DFT results

## wurtzite ZnO (P63mc), N on O's site next to S on O's site, charge 0, spin 1/2, about Cs symmetry, nucleus: Zn with 3 O at 1.96 Å and 1 S at 2.29 Å, 5.22 Å from the atom with the most spin
HSE06 hybrid DFT results
remark: the isotropic part lacks core polarization
a$_{iso}$(⁶⁷Zn): 3.79 MHz
⁶⁷Zn dipolar hyperfine coupling T (A∥ = a$_{iso}$ + 2T): 1.39 MHz